α-Al2O3 (space group R-3c), C on O's site next to Ga on Al's site, charge -2 / r²SCAN / q_Bader(O) for one atom 3.7 Å from the defect center -1.65 e / q_Bader(O) for one atom 3.9 Å from the defect center -1.66 e / q_Bader(Al) for one atom 4.2 Å from the defect center 2.53 e